At the r2SCAN+D3(BJ) level, a free-standing 2D crystal of SnHfSSe₃ in Pm, No. 6 (1 layer) shows a formation energy per atom of -0.93 eV/atom.
At the PET-OMat-S (machine-learned potential) level, PbSnCrHf₆ in P-6, No. 174 shows a formation energy per atom of -0.16 eV/atom.
According to DFT (r2SCAN), GaAlIn₃P₅ in C222₁, No. 20 has a formation energy per atom of -0.45 eV/atom.
According to DFT-PBEsol, Al₅Cu₂NiRu₆ in P4mm, No. 99 has a formation energy per atom of -0.31 eV/atom.
At the r2SCAN+rVV10 level, BiCoZr₃ in P2₁/m, No. 11 shows a formation energy per atom of -0.36 eV/atom.
According to DFT (r2SCAN), GaIn₄Zn₄Ge₃ in P1, No. 1 has a formation energy per atom of 0.14 eV/atom.
At the DFT (r2SCAN) level, Nb3Co4Ge4 in Immm shows a formation energy per atom of -0.30 eV/atom.
At the rVV10 level, ordered WSe₀.₅Te₁.₅ in Cm, No. 8 shows a formation energy per atom of -0.08 eV/atom.
At the SevenNet-l3i5 (machine-learned potential) level, Ni₃Ti₇ in P6₃mc, No. 186 shows a formation energy per atom of -0.28 eV/atom.
According to DFT-PBEsol, GeSi₅ in Pmn2₁, No. 31 has a formation energy per atom of 0.01 eV/atom.
At the optB88-vdW level, a free-standing 2D crystal of PtHf₂Se₄Te₂ in Cm, No. 8 (1 layer) (remark: doubtful: it includes the strain energy of another functional's geometry) shows a formation energy per atom of -0.77 eV/atom.
According to r2SCAN+rVV10, MgMnAu2 in Fm-3m (remark: doubtful: it includes the strain energy of another functional's geometry) has a formation energy per atom of -0.45 eV/atom.
According to OFR2, AgSb₃Te₄ in I4/mmm, No. 139 (remark: doubtful: it includes the strain energy of another functional's geometry) has a formation energy per atom of -0.02 eV/atom.
At the r2SCAN+D4 level, AlCaF₆ in Fm-3m, No. 225 (remark: doubtful: it includes the strain energy of another functional's geometry) shows a formation energy per atom of -3.43 eV/atom.
According to PET-OMat-S (machine-learned potential), SnAgNd in P6₃mc, No. 186 has a formation energy per atom of -0.64 eV/atom.
According to TM, SnAgNb₄C₂ in P-6m2, No. 187 (remark: doubtful: it includes the strain energy of another functional's geometry) has a formation energy per atom of -0.44 eV/atom.
According to DFT-PBEsol, Ta2V6Pd in Immm has a formation energy per atom of -0.09 eV/atom.
According to N12, Ga₂InMgAu₄Y₈ in P2/m, No. 10 (remark: doubtful: it includes the strain energy of another functional's geometry) has a formation energy per atom of -0.58 eV/atom.
According to DFT (LDA), Mg₂CaS₃ in Immm, No. 71 (remark: doubtful: it includes the strain energy of another functional's geometry) has a formation energy per atom of -1.81 eV/atom.
According to rVV10, a free-standing 2D crystal of Zr₂Hf₃S₆Te₄ in Cm, No. 8 (1 layer) has a formation energy per atom of -1.22 eV/atom.
According to DFT (LDA), Hf2TiGe2 in P4/mbm (remark: doubtful: it includes the strain energy of another functional's geometry) has a formation energy per atom of -0.76 eV/atom.
At the DFT-PBEsol level, Ba₂GeO₄ in Ama2, No. 40 shows a formation energy per atom of -2.54 eV/atom.
According to RPA@PBEsol, Co₃FeB₂ in Fmm2, No. 42 (remark: doubtful: it includes the strain energy of another functional's geometry) has a formation energy per atom of -0.19 eV/atom.
According to AM05, Zr2Al2Si2C5 in R-3m (remark: doubtful: it includes the strain energy of another functional's geometry) has a formation energy per atom of -0.32 eV/atom.
According to DFT (r2SCAN), Mo₂V₂Si₇Ge in Cm, No. 8 has a formation energy per atom of -0.38 eV/atom.
At the DFT (r2SCAN) level, Sn₂CoCe₂La₄ in Amm2, No. 38 (remark: doubtful: it includes the strain energy of another functional's geometry) shows a formation energy per atom of -0.35 eV/atom.
According to DFT (r2SCAN), Cu₂AgSr in R3m, No. 160 has a formation energy per atom of -0.07 eV/atom.
According to LDA+SOC, a free-standing 2D crystal of YSiTe₃ in P-31m, No. 162 (1 layer) (remark: doubtful: it includes the strain energy of another functional's geometry) has a formation energy per atom of -0.67 eV/atom.
At the DFT (r2SCAN) level, Ag₂SiSeTe₂ in Cmc2₁, No. 36 shows a formation energy per atom of -0.15 eV/atom.
According to hybrid DFT (HSE06), Ti₂PbO₅ in Pmmn, No. 59 has a formation energy per atom of -2.68 eV/atom.
Measurements on NbCo3 (phase not stated) find a formation enthalpy of -14.1 kcal/mol (298 K). At the DFT-PBEsol level, NbCo3 in R-3m shows a formation energy per atom of -0.22 eV/atom.
At the hybrid DFT (HSE06) level, Pd₂Pt₃ in I4/mmm, No. 139 (remark: doubtful: it includes the strain energy of another functional's geometry) shows a formation energy per atom of -0.03 eV/atom.